DFT results

glassy Se0.51S0.34Sb0.15 | r²SCAN+rVV10 (remark: a learned potential made the glass; this method failed its lab check; its conductivities tend to be low) | Allen-Feldman thermal conductivity at 300 K 0.143 W/(m·K) | thermal diffusivity at 300 K 0.107 mm²/s
glassy Te0.69Sb0.11Se0.11S0.09 | r²SCAN+rVV10 (remark: a learned potential made the glass; this method failed its lab check; its conductivities tend to be low) | Allen-Feldman thermal conductivity at 300 K 0.146 W/(m·K) | thermal diffusivity at 300 K 0.124 mm²/s
amorphous Hf56Zr20La19Y5 oxide | r²SCAN+rVV10 (remark: a learned potential made the glass; this method failed its lab check; its conductivities tend to be low) | Allen-Feldman thermal conductivity at 300 K 0.841 W/(m·K) | thermal diffusivity at 300 K 0.344 mm²/s
glassy Ta0.59Lu0.22Si0.19O2.19 | r²SCAN+rVV10 (remark: a learned potential made the glass; this method failed its lab check; its conductivities tend to be low) | Allen-Feldman thermal conductivity at 300 K 0.615 W/(m·K) | thermal diffusivity at 300 K 0.284 mm²/s
amorphous Ge37Te63 | r²SCAN+rVV10 (remark: a learned potential made the glass; this method failed its lab check; its conductivities tend to be low) | Allen-Feldman thermal conductivity at 300 K 0.141 W/(m·K) | thermal diffusivity at 300 K 0.115 mm²/s
glassy Ge0.48Se0.32Te0.2 | r²SCAN+rVV10 (remark: a learned potential made the glass; this method failed its lab check; its conductivities tend to be low) | Allen-Feldman thermal conductivity at 300 K 0.184 W/(m·K) | thermal diffusivity at 300 K 0.130 mm²/s
amorphous Si41Se59 | r²SCAN+rVV10 (remark: a learned potential made the glass; this method failed its lab check; its conductivities tend to be low) | Allen-Feldman thermal conductivity at 300 K 0.182 W/(m·K) | thermal diffusivity at 300 K 0.148 mm²/s
glassy Si0.57Al0.38B0.05O1.78 | r²SCAN+rVV10 (remark: a learned potential made the glass; this method failed its lab check; its conductivities tend to be low) | Allen-Feldman thermal conductivity at 300 K 0.933 W/(m·K) | thermal diffusivity at 300 K 0.515 mm²/s